Simulation summary

1. TbB₂ (P6/mmm, #191): DFT (PBE) shear modulus G 145.5 GPa, tensile modulus 336 GPa
2. needle-like SrHfSe₃: DFT (PBE) cell volume per atom 26.2 Å^3/atom
3. rhombohedral double perovskite La₂NiMnO₆: r2SCAN+U cell volume per atom 11.6 Å^3/atom
4. Ba3P2Se8 (P-3m1): G0W0 with spin-orbit coupling calculated Eg 2.07 eV
5. LiBa2Fe2N3 (C2/c): r2SCAN meta-GGA net spin moment 0.00 μB/atom
6. ordered Cd₀.₅Zn₀.₅S (I-42d, #122): r2SCAN+rVV10 crystal density 4.57 g/cm³, energy above the convex hull of competing phases 7 meV atom⁻¹, cohesive energy per atom 3.16 eV atom⁻¹
7. NaRuP (P4/nmm, #129): r2SCAN meta-GGA crystal density 4.87 g/cm³, cohesive energy per atom 4.27 eV atom⁻¹, DOS at the Fermi level 0.21 per eV per atom
8. KAgHgTeSe (Cmc2₁, #36): r2SCAN+rVV10 calculated Eg 1.22 eV